Calculated properties

| compound | symmetry | system | theory | result |
|---|---|---|---|---|
| TiRu3Ta2 | P-3m1 | - | r2SCAN | resistivity times mean free path, ρλ (along c) 7.740 10⁻¹⁶ Ω m² |
| Hf2Ge | I4/mcm, No. 140 | - | PBEsol | resistivity times mean free path, ρλ (along c) 10.03 10⁻¹⁶ Ω m² |
| Al3Pt2 | P-3m1, No. 164 | +0.5% [0001] uniaxial strain | r2SCAN | resistivity times mean free path, ρλ (along c) 28.38 10⁻¹⁶ Ω m²; energy relative to the unstrained cell 0.331 meV/atom; uniaxial stress, positive in tension 1.300 GPa |
| AgAl | P3m1, No. 156 | in the unit cell of AlCu | PBEsol | resistivity times mean free path, ρλ (along c) 11.89 10⁻¹⁶ Ω m² |